Computed values

Sr2Zn3In5 (#115)
functional: r2SCAN
colour CIELAB (L*): 83
colour CIELAB (a*): 4
colour CIELAB (b*): -3
colour CIELAB (C*): 5

LaPd4CuSb2 (#166)
functional: r2SCAN
colour CIELAB (L*): 74
colour CIELAB (a*): 4
colour CIELAB (b*): 2
colour CIELAB (C*): 4

Nb3Rh4Pd (#51)
functional: r2SCAN
colour CIELAB (L*): 82
colour CIELAB (a*): 1
colour CIELAB (b*): 0.00
colour CIELAB (C*): 1

Ti6Rh7Ga16 (Fm-3m)
functional: r2SCAN
colour CIELAB (L*): 80
colour CIELAB (a*): -1
colour CIELAB (b*): 11
colour CIELAB (C*): 11

La4NiAu3 (Pmm2)
functional: r2SCAN
colour CIELAB (L*): 79
colour CIELAB (a*): 2
colour CIELAB (b*): 7
colour CIELAB (C*): 8

Pt3Cu4Au (#139)
functional: r2SCAN
colour CIELAB (L*): 81
colour CIELAB (a*): 2
colour CIELAB (b*): 1
colour CIELAB (C*): 2

D023 MgAg3
functional: r2SCAN
colour CIELAB (L*): 95
colour CIELAB (a*): -1
colour CIELAB (b*): 25
colour CIELAB (C*): 25

Ca2Pt4Zn3Ge (P-4m2)
functional: r2SCAN
colour CIELAB (L*): 82
colour CIELAB (a*): -1
colour CIELAB (b*): 5
colour CIELAB (C*): 5

Na2LiAs2 (C2/m)
functional: r2SCAN
colour CIELAB (L*): 54
colour CIELAB (a*): -7
colour CIELAB (b*): 3
colour CIELAB (C*): 7

La2Ir3Ga5 (Ibam)
functional: r2SCAN
colour CIELAB (L*): 73
colour CIELAB (a*): 1
colour CIELAB (b*): 4
colour CIELAB (C*): 5

LaPdAu3 (#11)
functional: r2SCAN
colour CIELAB (L*): 74
colour CIELAB (a*): 1
colour CIELAB (b*): 0.00
colour CIELAB (C*): 1

ScSi (#62)
functional: r2SCAN
colour CIELAB (L*): 72
colour CIELAB (a*): 1
colour CIELAB (b*): 0.00
colour CIELAB (C*): 1